We ran DFT-PBEsol on MgHg2ZnS4 (space group R3m) and found that its elastic Debye temperature θD is 214.6 K.
We ran EAM (force field) on Ta2W2Cu (space group I4/mmm) and found that its lowest zone-centre optic mode frequency (negative when imaginary) is 93.35 1/cm.
When MoNbS2Se2 (space group P-6m2) (on the lattice of MoVS2Se2) is calculated with r2SCAN+D3(BJ), the lowest zone-centre optic mode frequency (negative when imaginary) is 29.44 1/cm.
When BaZn2As2 (space group P4/mmm) is calculated with DFT-HSE06, the lowest zone-centre optic mode frequency (negative when imaginary) is 15.99 1/cm.
We ran DFT-r2SCAN on Sr2OI2 (space group Ibam) (+1% biaxial strain in the (100) plane) and found that its strain energy Es is 0.779 meV/atom and its mean in-plane stress σ∥ (positive = tensile) is 0.386 GPa.
We ran DFT-HSE06 on CuZnGe (space group F-43m) and found that its bulk modulus K is 88 GPa.
When ordered GeTe0.75Se0.25 (space group R3m) is calculated with PET-OMAD-S (machine-learned potential), the elastic constant C44 is 39.50 GPa, the highest phonon frequency at q = 0 for the cell used in the calculation is 155.9 1/cm, the energy of mixing ΔE_mix (reference states: GeTe and GeSe, both in space group R3m) is 12.50 meV/atom, the Poisson's ratio from the Hill-averaged bulk and shear moduli is 0.244, the longitudinal sound speed in the polycrystalline material is 3.456 km s⁻¹ and the aggregate shear-wave velocity VS is 2.012 km s⁻¹.
We ran SCAN+rVV10 on Y2NiCu (space group Amm2) and found that its volume per atom is 20.4 Å3/atom.
We ran r2SCAN+D3(BJ)-ATM on ScPd4ZnGa2 (space group P4/mmm) and found that its DOS within ~0.2 eV of EF is 0.463 states/eV per atom.
We ran DFT (LDA) on LiAgAl2TeSe3 (space group Cm) (remark: doubtful: it includes the strain energy of another functional's geometry) and found that its formation energy per atom is -0.70 eV per atom.
When tau-MnAl (space group P4/mmm) (-2.4% biaxial strain in the (110) plane) is calculated with HSE03 (remark: doubtful), the lowest zone-centre optic mode frequency (negative when imaginary) is 251.6 1/cm.
We ran DFT-r2SCAN on Na2CaMgAs2 (space group P-4m2) and found that its average electron effective mass is 0.17 mₑ.
When gamma-TiAl is calculated with optB88-vdW, the volume per atom is 16.3 Å3/atom.
We ran r2SCAN+D3(BJ) on In5GaSe3S3 (space group P3m1) (+1.5% biaxial strain in the (0001) plane) and found that its strain energy Es is 3.592 meV/atom and its mean in-plane stress σ∥ (positive = tensile) is 1.383 GPa.
When K2La2SSe3 (space group P3m1) is calculated with vdW-DF-cx, the formation energy per atom is -1.98 eV per atom.
When TaNbIn (space group I4mm) is calculated with DFT-r2SCAN, the basal-plane ρe-ph at 300 K is 19.33 micro-ohm cm, the c-axis electron-phonon resistivity at 300 K is 90.97 micro-ohm cm, the electron-phonon coupling constant λ is 0.413 and the electronic mean free path ℓ at 300 K is 5.139 nm.
We ran DFT-r2SCAN on LiAlSn2O6 (space group R3) and found that its density is 5.777 g/cm³, its avg. NN distance rNN is 1.940 angstrom, its lattice parameter a is 5.120 angstrom, its unit-cell edge length c is 13.96 angstrom and its mean nearest-neighbour (NN) distance of tin for a coordination number of 6 is 2.073 angstrom.
When Ta3NbRe2 (space group P4/mmm) is calculated with MS-PBEl, the formation energy per atom is -0.31 eV per atom.
When Zr2TiCo6Sn3 (space group Immm) is calculated with PET-OMat-S (machine-learned potential), the volume per atom is 15.1 Å3/atom.
When K2Rb2SeSO6 (space group P3m1) is calculated with SevenNet-0 (machine-learned potential), the elastic constant C44 is 2.53 GPa, the highest phonon frequency at q = 0 for the cell used in the calculation is 873.8 1/cm, the Poisson's ratio from the Hill-averaged bulk and shear moduli is 0.367, the longitudinal sound speed in the polycrystalline material is 3.206 km s⁻¹, the aggregate shear-wave velocity VS is 1.471 km s⁻¹ and the elastic Debye temperature θD is 178.4 K.
When CsNaLiTaS4 (space group I-4) (at 3 GPa) is calculated with SCAN0, the volume per atom is 24.9 Å3/atom.
We ran MACE-MPA-0 (machine-learned potential) on ZrCoPtZn (space group F-43m) and found that its volume per atom is 15.4 Å3/atom.
When IrTeBr (space group P3m1) is calculated with r2SCAN+D3(BJ), the average electron effective mass is 1.01 mₑ.
We ran DFT-r2SCAN on PoGa2S4 (space group I4/m) and found that its volume per atom is 24.9 Å3/atom.